Simulation summary

Within LAK on r2SCAN geometries, an O atom (bonded to 2 Ga and 1 Zn at 1.85 to 2.04 Å) in InGaZnO4 in a low-density amorphous state at 4.75 g/cm³ (quenched structure 1, no defects) (remark: such values missed their lab check; a learned potential made the glass) is found to have a nuclear quadrupole coupling constant C_Q of ¹⁷O of 4.01 MHz.

Within r²SCAN, an O atom (bonded to 1 In and 2 Zn; to 2 In and 2 Zn without the defect; 2.81 Å from the defect) at interstitial H (charge -1; as a hydroxyl; nearest metals Zn at 2.4 Å, Zn at 2.5 Å, In at 2.5 Å, In at 2.9 Å and In at 3.3 Å) in a-InGaZnO (In:Ga:Zn = 5:1:3) (remark: such values missed their lab check; a learned potential made the glass; it may ionize in a larger cell; metals trap two of the electrons, and in HSE06 such forms are almost never as stable as charge +1; includes a lasting rearrangement of the glass) is found to have a nuclear quadrupole coupling constant C_Q of ¹⁷O of -3.19 MHz and an electric field gradient asymmetry parameter of 0.88.

Within LAK on r2SCAN geometries, an O atom (bonded to 3 In; to 4 In without the defect; 2.85 Å from the defect) at an O vacancy (charge +2; the missing O was bonded to 4 In; nearest metals In at 2.4 Å, In at 2.5 Å, In at 2.6 Å, In at 3.1 Å and In at 3.2 Å) in amorphous indium gallium oxide with an atomic In:Ga ratio of 3:1 (remark: such values missed their lab check; a learned potential made the glass; includes a lasting rearrangement of the glass) is found to have a nuclear quadrupole coupling constant C_Q of ¹⁷O of 4.97 MHz.

Within r²SCAN, an O atom (bonded to 1 In, 1 Ga and 1 Zn; 2.22 Å from the defect) at interstitial H (charge +1; as a hydroxyl; nearest metals Zn at 2.5 Å, In at 2.7 Å, Zn at 2.7 Å, In at 2.8 Å and Zn at 2.8 Å) in a-InGaZnO (In:Ga:Zn = 3:1:1) (remark: such values missed their lab check; a learned potential made the glass) is found to have a nuclear quadrupole coupling constant C_Q of ¹⁷O of 4.71 MHz and an electric field gradient asymmetry parameter of 0.85.

Within LAK on r2SCAN geometries, an O atom (bonded to 2 Ga and 2 Zn; 3.41 Å from the defect) at an O vacancy (charge +2; the missing O was bonded to 1 Ga and 2 Zn; nearest metals Zn at 2.5 Å, Zn at 2.5 Å, Ga at 2.9 Å, Ga at 3.1 Å and Ga at 3.4 Å) in amorphous gallium zinc oxide with an atomic Ga:Zn ratio of 1:2 (remark: such values missed their lab check; a learned potential made the glass; includes a lasting rearrangement of the glass) is found to have a nuclear quadrupole coupling constant C_Q of ¹⁷O of 4.33 MHz.

Within r²SCAN, an O atom (bonded to 1 In and 2 Ga; 3.27 Å from the defect) at interstitial H (charge -1; as H on metal; nearest metals Ga at 1.5 Å, Ga at 2.2 Å, Ga at 2.8 Å, Ga at 3.1 Å and Ga at 3.7 Å) in amorphous indium gallium oxide with an atomic In:Ga ratio of 1:2 (remark: such values missed their lab check; a learned potential made the glass; usually not the lowest form at this charge; includes a lasting rearrangement of the glass) is found to have a nuclear quadrupole coupling constant C_Q of ¹⁷O of -5.57 MHz and an electric field gradient asymmetry parameter of 0.73.

An O atom (bonded to 2 Ga and 1 Zn; 3.41 Å from the defect) at interstitial H (charge -1; as H on metal; nearest metals Zn at 1.6 Å, Ga at 2.6 Å, Zn at 2.6 Å, Zn at 3.0 Å and Ga at 3.1 Å) in amorphous gallium zinc oxide with an atomic Ga:Zn ratio of 1:1 was studied in HSE06 on r2SCAN geometries (remark: such values missed their lab check; a learned potential made the glass; usually not the lowest form at this charge; the sign means little, as η is near 1), where its nuclear quadrupole coupling constant C_Q of ¹⁷O equals -5.04 MHz.

An O atom (bonded to 1 In, 1 Ga and 1 Zn; 3.25 Å from the defect) at interstitial H (charge +1; as a hydroxyl; nearest metals In at 2.6 Å, Zn at 2.7 Å, In at 2.7 Å, In at 2.7 Å and In at 2.8 Å) in a-InGaZnO (In:Ga:Zn = 2:1:2) was studied in HSE06 on r2SCAN geometries (remark: such values missed their lab check; a learned potential made the glass), where its nuclear quadrupole coupling constant C_Q of ¹⁷O equals -3.46 MHz.

An O atom (bonded to 1 Ga and 3 Zn; 2.61 Å from the defect) at interstitial H (charge -1; as H on metal; nearest metals Zn at 1.6 Å, Zn at 1.7 Å, Ga at 2.3 Å, Zn at 2.8 Å and In at 3.1 Å) in a-InGaZnO (In:Ga:Zn = 1:3:6) was studied in r²SCAN (remark: such values missed their lab check; a learned potential made the glass; usually not the lowest form at this charge), where its nuclear quadrupole coupling constant C_Q of ¹⁷O equals 2.93 MHz and its electric field gradient asymmetry parameter equals 0.72.

Within r²SCAN, an O atom (bonded to 3 Ga; 3.60 Å from the defect) at interstitial H (charge +1; as a hydroxyl; nearest metals Ga at 2.2 Å, Ga at 2.3 Å, Ga at 2.6 Å, Ga at 2.8 Å and Ga at 3.4 Å) in amorphous gallium zinc oxide with an atomic Ga:Zn ratio of 2:1 (remark: such values missed their lab check; a learned potential made the glass) is found to have a nuclear quadrupole coupling constant C_Q of ¹⁷O of 4.65 MHz and an electric field gradient asymmetry parameter of 0.39.

An O atom (neighbours Ga at 1.79 Å (which has 4 O), Ga at 1.91 Å (5 O), Ga at 2.19 Å (4 O); 2.47 Å from the defect) at an O vacancy holding one H (charge -1; as H on metal; the missing O was bonded to 3 Ga; nearest metals Ga at 1.7 Å, Ga at 1.9 Å, Ga at 2.2 Å, Ga at 2.7 Å and Ga at 3.2 Å) in a-Ga2O3 was studied in HSE06 on r2SCAN geometries (remark: such values missed their lab check; a learned potential made the glass; metals trap two of the electrons, and in HSE06 such forms are almost never as stable as charge +1), where its nuclear quadrupole coupling constant C_Q of ¹⁷O equals 5.55 MHz and its electric field gradient asymmetry parameter equals 0.70.

Within HSE06 on r2SCAN geometries, an O atom (bonded to 4 In; 2.67 Å from the defect) at interstitial H (charge -1; as H on metal; nearest metals In at 1.8 Å, Zn at 2.0 Å, In at 2.8 Å, In at 2.9 Å and Ga at 2.9 Å) in a-InGaZnO (In:Ga:Zn = 2:1:1) (remark: such values missed their lab check; a learned potential made the glass; usually not the lowest form at this charge) is found to have a nuclear quadrupole coupling constant C_Q of ¹⁷O of -1.07 MHz.